First-principles data

At the r2SCAN+rVV10 level, the (110) surface of tetragonal TlInTe2 (space group I4/mcm) shows a surface energy of 0.31 J/m2.

At the HSE06 level, In3AuO6 (space group C2/m) shows a calculated least direct gap of 1.70 eV, a calculated band gap with spin-orbit coupling of 1.56 eV, a density of 7.39 g/cm³ and an energy above competing phases of 302 meV/atom.

At the r2SCAN level, ZnSmPO (space group R-3m) shows a volume of 17.2 Å³/atom.

At the r2SCAN level, AuScSi (space group P-6m2) shows an energy of formation of -0.81 eV/atom.

According to r2SCAN+rVV10, a neutral lanthanum vacancy defect in LaSe2 (space group P2_1/c) has a change of the net moment by a vacancy of 0.00 μB.

According to derived from HSE06, and from the study of self-trapping (r2SCAN, with the carrier's self-interaction removed), with any spin-orbit correction, zincblende MgS has a calculated band gap, with any spin-orbit shift, less the depth of the self-trapped hole's level of 3.58 eV.

According to r2SCAN, Pt4Ni3 (103) (space group I4/mmm) has a surface energy of 2.08 J/m2.

According to r2SCAN, Al4Fe3Re2 (space group C2/m) has a largest atomic moment of 2.64 μB, a magnetisation of 0.26 T, a size of the spin polarisation at Fermi level of 6 % and a lead of parallel spins over the best other order of -16 meV per magnetic atom.

At the r2SCAN level, Ga3Fe5 (001) (space group Fmm2) shows a surface energy of 1.35 J/m2.

According to the study of a molecule's splitting in DFT (r2SCAN, on a path from the gas that only a learned potential relaxed), FeSc6Sb2 (10-10) (space group P-62m) (remark: on (10−10)) has a barrier to splitting gaseous H2 in r2SCAN of 0 eV.

According to r2SCAN, Ag2Ba (space group P6/mmm) has a density of 6.57 g/cm³, an energy above competing phases of -35 meV/atom, a cohesive energy of 2.88 eV/atom and a states at Fermi level of 0.34 per eV per atom.

According to HSE06, Lu2W3O12 (space group Pbcn) has a calculated band gap of 6.23 eV.

According to G₀W₀@r2SCAN, InLuO3 (space group P6_3cm) (start: r²SCAN) has a least direct gap by G0W0 from r2SCAN of 4.02 eV and an excess of the least direct gap over the band gap by G0W0 from r2SCAN of 0.26 eV.

According to r2SCAN+U, TiV15O24 (space group P1) (remark: the magnetic order is undecided) has a net moment of 0.12 μB/atom.

According to r2SCAN, CuSi (001) (space group Immm) has a surface energy of 0.81 J/m2.

At the r2SCAN+rVV10 level, Zr4AsTe5 (space group C2/m) shows an elongation of the equilibrium shape of 1.37, a flatness of the equilibrium shape of 1.12, a share of the equilibrium shape on its main form of face of 36 %, a mean surface energy of the equilibrium shape of 0.54 J/m², a formation energy of a 5 nm particle of -0.986 eV per atom and a sphericity of the equilibrium shape of 0.87.